Simulation summary

When Mo substituting for Fe in Mn3Fe2Ge3 [P63/mcm] (1 in 8) is calculated with HSE, the near-Fermi-level density of states (DOS, window half-width ≈ 0.4 eV) is 0.330 states/eV per atom, the DOS spin polarization near EF is -7.57 %, the M_tot per cell is 63.64 μB and the largest local spin magnetic moment μ_spin is 4.005 μB.

We ran r²SCAN on Co2 Ga4 Ru1 [I4/mmm, #139] (remark: doubtful: two programs disagree under PBEsol) and found that its near-Fermi-level density of states (DOS, window half-width ≈ 0.4 eV) is 0.352 states/eV per atom and its largest local spin magnetic moment μ_spin is 0.570 μB.

We ran DFT-LDA on Cl3 Cs2 F2 Zn1 [Amm2, #38] (remark: doubtful: it relaxed to a cell whose proportions differ from the given one's by over 8%) and found that its near-Fermi-level density of states (DOS, window half-width ≈ 0.4 eV) is 0.735 states/eV per atom and its energy relative to the composition-weighted average of Cs2ZnF5 and Cs2ZnCl5 in their P4/mmm forms is -12.17 meV atom⁻¹.

When Au_Zn (next to 2 Sc, 2 Y and 10 Zn) in Sc1 Y1 Zn6 [P4/mmm, #123] (substituted fraction x = 1/24) is calculated with DFT-LDA, the near-Fermi-level density of states (DOS, window half-width ≈ 0.4 eV) is 0.293 states/eV per atom.

When Ta_Nb in Ir2 Nb1 Rh1 [P4/mmm, #123] (25% Ta substitution) is calculated with OFR2 (remark: doubtful: the k-mesh, or the interpolation on it, may be too coarse), the near-Fermi-level density of states (DOS, window half-width ≈ 0.4 eV) is 0.453 states/eV per atom.

When Al_Ge in Ge2 Ni2 Zr1 [I4/mmm, #139] (substituted fraction x = 1/10) is calculated with GGA-PBEsol, the near-Fermi-level density of states (DOS, window half-width ≈ 0.4 eV) is 0.680 states/eV per atom.

We ran HSE06+D3(BJ) on Mo1 S3 Se7 Ta4 [Cm, #8] and found that its near-Fermi-level density of states (DOS, window half-width ≈ 0.4 eV) is 0.438 states/eV per atom.

When Mo1 Se8 Ti1 W2 [Pmm2, #25] is calculated with vdW-DF-cx, the near-Fermi-level density of states (DOS, window half-width ≈ 0.4 eV) is 0.337 states/eV per atom.

When neutral V_La in La2 Mg6 Si3 [P31m, #157] (66-site supercell) is calculated with AM05, the near-Fermi-level density of states (DOS, window half-width ≈ 0.4 eV) is 0.319 states/eV per atom.

We ran HSE on Cd1 Sn1 Te2 [P4/mmm, #123] and found that its near-Fermi-level density of states (DOS, window half-width ≈ 0.4 eV) is 0.177 states/eV per atom.

When Al3 Ni1 Ta2 [P63/mmc, #194] is calculated with r²SCAN, the near-Fermi-level density of states (DOS, window half-width ≈ 0.4 eV) is 0.415 states/eV per atom.

When phi-AgIn2 is calculated with HSE03, the near-Fermi-level density of states (DOS, window half-width ≈ 0.4 eV) is 0.357 states/eV per atom.

When neutral V_Mg (site 3 of 3) in Ca2 Mg9 Sr1 [R-3m, #166] (48-site supercell) is calculated with r2SCAN+D3(BJ)-ATM, the near-Fermi-level density of states (DOS, window half-width ≈ 0.4 eV) is 0.575 states/eV per atom.

We ran GGA-PBEsol on Ga2 La1 Rh3 [P6/mmm, #191] and found that its near-Fermi-level density of states (DOS, window half-width ≈ 0.4 eV) is 0.508 states/eV per atom.

We ran r²SCAN on Ga_Ge in dinickel germanide [P63/mmc, #194] (substituted fraction x = 1/12) and found that its near-Fermi-level density of states (DOS, window half-width ≈ 0.4 eV) is 0.554 states/eV per atom.

When Cl substituting for S in Y4SeS2 [R-3m] (1 in 8) is calculated with r2SCAN+SOC, the near-Fermi-level density of states (DOS, window half-width ≈ 0.4 eV) is 0.557 states/eV per atom.

When Co1 Hf1 Ni1 Si3 [R3m, #160] is calculated with r²SCAN, the near-Fermi-level density of states (DOS, window half-width ≈ 0.4 eV) is 0.349 states/eV per atom.

We ran GGA-PBEsol on neutral Ag_i in Ag1 La2 Y1 [C2/m, #12] (32-site supercell) and found that its near-Fermi-level density of states (DOS, window half-width ≈ 0.4 eV) is 1.099 states/eV per atom.

We ran vdW-DF-cx on Re_Y in AlB2-type yttrium diboride [P6/mmm, #191] (substituted fraction x = 1/18) and found that its near-Fermi-level density of states (DOS, window half-width ≈ 0.4 eV) is 0.302 states/eV per atom.

When neutral La_Sr in Ag1 La2 Sr1 [P4mm, #99] (32-site supercell) is calculated with r²SCAN, the near-Fermi-level density of states (DOS, window half-width ≈ 0.4 eV) is 1.166 states/eV per atom.

We ran GGA-PBEsol on a neutral O vacancy (5-fold site) in Ca6RuO8 [I4/mmm] (30-atom cell) (remark: doubtful: the average over energy may be far from the value at the Fermi level itself, and can even change the other way) and found that its near-Fermi-level density of states (DOS, window half-width ≈ 0.4 eV) is 0.249 states/eV per atom and its DOS spin polarization near EF is -91.59 %.

We ran r²SCAN on neutral V_Se (next to 6 La) in Ca1 La3 Se4 [Pm-3m, #221] (32-site supercell) and found that its near-Fermi-level density of states (DOS, window half-width ≈ 0.4 eV) is 0.526 states/eV per atom.

We ran GAM on neutral V_N (next to 3 Nb and 3 Ti) in N3 Nb1 Ti1 W1 [P3m1, #156] (24-site supercell) and found that its near-Fermi-level density of states (DOS, window half-width ≈ 0.4 eV) is 0.416 states/eV per atom.

We ran SCAN+rVV10 on Ge1 Pd1 Ti1 [P31m, #157] (remark: doubtful: the average over energy may be far from the value at the Fermi level itself, and can even change the other way) and found that its near-Fermi-level density of states (DOS, window half-width ≈ 0.4 eV) is 0.576 states/eV per atom.

We ran MS1 on neutral V_Mo in Mo1 Ta2 W1 [F-43m, #216] (32-site supercell) and found that its near-Fermi-level density of states (DOS, window half-width ≈ 0.4 eV) is 0.777 states/eV per atom.

When neutral V_In in Cu2 In1 Pd1 [P4/mmm, #123] (32-site supercell) is calculated with r2SCAN+SOC, the near-Fermi-level density of states (DOS, window half-width ≈ 0.4 eV) is 0.321 states/eV per atom.

We ran DFT-LDA on Hf2 Pt2 Sc1 [P4/mbm, #127] and found that its near-Fermi-level density of states (DOS, window half-width ≈ 0.4 eV) is 0.952 states/eV per atom.

We ran SCAN on Sc5SiSe2S2 [C2/m] and found that its near-Fermi-level density of states (DOS, window half-width ≈ 0.4 eV) is 0.437 states/eV per atom.

When Ga_Co (next to 6 Co, 2 Ni and 4 Pd) in Co3 Ni4 Pd1 [Pmm2, #25] (substituted fraction x = 1/12) is calculated with r²SCAN, the near-Fermi-level density of states (DOS, window half-width ≈ 0.4 eV) is 0.937 states/eV per atom, the DOS spin polarization near EF is -69.42 %, the M_tot per cell is 32.94 μB and the largest local spin magnetic moment μ_spin is 2.050 μB.

We ran r²SCAN on Ca1 In5 Mn1 [P4/mmm, #123] and found that its near-Fermi-level density of states (DOS, window half-width ≈ 0.4 eV) is 0.411 states/eV per atom and its largest local spin magnetic moment μ_spin is 3.865 μB.

We ran rev-vdW-DF2 on Te3 W1 [P21/m, #11] and found that its near-Fermi-level density of states (DOS, window half-width ≈ 0.4 eV) is 0.432 states/eV per atom.

When As1 Ge1 La2 Ni2 [P-6m2, #187] is calculated with HSE, the near-Fermi-level density of states (DOS, window half-width ≈ 0.4 eV) is 0.400 states/eV per atom.